Simulation summary

When Ba2InAl3 (Cm) is calculated with PET-OMat-S (machine-learned potential), the enthalpy of formation is -0.29 eV atom⁻¹. When CaTiPt2Sn (I-4m2) is calculated with PET-MAD-S 1.6 (machine-learned potential) (remark: without LO-TO splitting), the highest-frequency Γ mode without LO–TO splitting is 239 1/cm. When Pb3SeTe2 (Immm) is calculated with DFT-PBEsol (remark: without LO-TO splitting), the highest-frequency Γ mode without LO–TO splitting is 118 1/cm. We ran evGW@r²SCAN on GaBP2 (R3m) and found that its theoretical band gap is 1.33 eV. When Cd3SnSe4 (I-42m) (-1% uniaxial deformation along [100]) is calculated with DFT-HSE06, the atomic volume is 31.2 A^3/atom. We ran PET-OMAD-S (machine-learned potential) on Sc2RuCo (P4/mmm) and found that its atomic volume is 15.2 A^3/atom. When SrPdNi4 (P-6m2) is calculated with DFT-PBEsol, the S-wave velocity of the polycrystalline material is 2.675 km s⁻¹ and the Debye characteristic temperature from elastic data is 362.6 K. When Ta4WRu3 (I4/mmm) is calculated with DFT-r2SCAN, the ρ(300 K) is 62.2 uOhm cm. We ran PBEsol+DMFT on IrCo2Ga3 (P4/mmm) and found that its theoretical band gap is 0.00 eV. We ran WC on SrMgSi (P4_2/mmc) and found that its density of states within about 0.2 eV of the Fermi energy is 0.244 states/eV per atom. When h-BN (P63/mmc) is calculated with r²SCAN+rVV10, the theoretical band gap is 4.74 eV. Experiment gives BN (P63/mmc) a band gap of 6.0 eV (hexagonal, direct). We ran DFT-PBEsol on SnSi4C5 (I-4) and found that its hole effective mass (harmonic mean over directions) is 0.477 mₑ, its Hill shear modulus is 159.9 GPa, its modulus of elasticity (Hill average) is 379.6 GPa, its C11 is 382.3 GPa and its C12 is 93.12 GPa. When AlB (R-3m) is calculated with DFT-HSE06, the atomic volume is 10.6 A^3/atom. When SrLaAgCu (F-43m) (lattice parameters set to CaLaAgCu values) is calculated with DFT-PBEsol, the ρ(300 K) is 25.6 uOhm cm. When K2TeBr4I2 (I4/m) (biaxially strained by +3% in the (001) plane) is calculated with TPSSh, the theoretical E_g (direct) is 2.746 eV. We ran DFT-PBEsol on Cu2CaGeTe4 (I-42m) (-0.8% biaxial strain in the (100) plane) (remark: without LO-TO splitting) and found that its highest-frequency Γ mode without LO–TO splitting is 225 1/cm.